hexagonal YCd3Si2 (P6/mmm, No. 191) by GGA-PBEsol → E_form 0.05 eV/atom
BiAsTe (P3m1) by optB88-vdW (remark: doubtful: it includes the strain energy of another functional's geometry) → E_form -0.02 eV/atom
Co3Pt2Si10 (C2/m) by GGA-PBEsol → E_form -0.56 eV/atom
rhombohedral MgCdZn2O4 (R3m, No. 160) by SevenNet-0 (machine-learned potential) → E_form -1.62 eV/atom
Zr10Al3Sb3 (P-62m) by SevenNet-0 (machine-learned potential) → E_form -0.58 eV/atom
trigonal PtCu (P3m1, No. 156) by MS2 → E_form -0.10 eV/atom
orthorhombic Ta2CSi (Pmmn, No. 59) by PET-MAD-S 1.6 (machine-learned potential) → E_form -0.44 eV/atom
trigonal TiCr3Al2C2 (P3m1, No. 156) by GGA-PBEsol → E_form -0.35 eV/atom
cubic Zn4SnSiO8 (F-43m, No. 216) by GGA-PBE → E_form -1.63 eV/atom
orthorhombic Ba2LaTaO6 (Amm2, No. 38) by SevenNet-0 (machine-learned potential) → E_form -3.02 eV/atom
trigonal WMoSe2Te2 (P3m1, No. 156) by DFT-LDA (remark: doubtful: it includes the strain energy of another functional's geometry) → E_form -0.37 eV/atom
trigonal Pb2CdSeTe2 (P-3m1, No. 164) by GGA-PBE → E_form -0.42 eV/atom
Ca2ScTaO6 (P4/mmm) by GGA-PBE (remark: doubtful: it includes the strain energy of another functional's geometry) → E_form -3.03 eV/atom
Mg3NF3 (Pm-3m) by GGA-PBE → E_form -2.53 eV/atom
orthorhombic Nb3Mo3Al2 (Pmm2, No. 25) by GGA-PBEsol → E_form -0.22 eV/atom
monoclinic FeCo2Pd (C2/m, No. 12) by PET-OMat-S (machine-learned potential) → E_form 0.13 eV/atom
hexagonal Au4Ge3Si3 (P-6m2, No. 187) by rSCAN (remark: doubtful: it includes the strain energy of another functional's geometry) → E_form 0.27 eV/atom
trigonal Sn3SiGe4 (P3m1, No. 156) by optB88-vdW (remark: doubtful: it includes the strain energy of another functional's geometry) → E_form 0.10 eV/atom
trigonal In3GaSb2As2 (P3m1, No. 156) by MACE-MPA-0 (machine-learned potential) → E_form -0.16 eV/atom
tetragonal CsRbSn2I6 (P4/mmm, No. 123) by LAK (remark: doubtful: it includes the strain energy of another functional's geometry) → E_form -1.13 eV/atom
monoclinic InAlP2 (Cm, No. 8) by GGA-PBEsol → E_form -0.37 eV/atom
rhombohedral InGaSe2 (R3m, No. 160) by PBE+D3(BJ) → E_form -0.49 eV/atom
rhombohedral YAl3O6 (R3, No. 146) by revPBE (remark: doubtful: it includes the strain energy of another functional's geometry) → E_form -2.93 eV/atom
stannite-type Cu2HgSiTe4 by GGA-PBE (remark: doubtful: it includes the strain energy of another functional's geometry) → E_form -0.12 eV/atom
monoclinic ZrTa5C6 (C2/m, No. 12) by GGA-PBE → E_form -0.71 eV/atom
monoclinic MgZn3O4 (Cm, No. 8) by GGA-PBEsol → E_form -1.76 eV/atom
tetragonal NbTaCo2 (P4/mmm, No. 123) by WC (remark: doubtful: it includes the strain energy of another functional's geometry) → E_form -0.05 eV/atom
cubic NaPbI3 (Pm-3m, No. 221) by MS2 → E_form -0.80 eV/atom
cubic manganese disulfide (Fd-3m, No. 227) by GGA-PBE → E_form -0.57 eV/atom; vs measured: MnS2 (hauserite, Pa-3): formation enthalpy = -223.8 kJ/mol (298.15 K)
BiSe3 (P4/mmm) by PET-OMat-S (machine-learned potential) (remark: doubtful: it includes the strain energy of another functional's geometry) → E_form 0.27 eV/atom
matlockite-type BaFI (P4/nmm) by r²SCAN → E_form -3.29 eV/atom
rhombohedral YGaAl2O6 (R3, No. 146) by GGA-PBEsol → E_form -2.90 eV/atom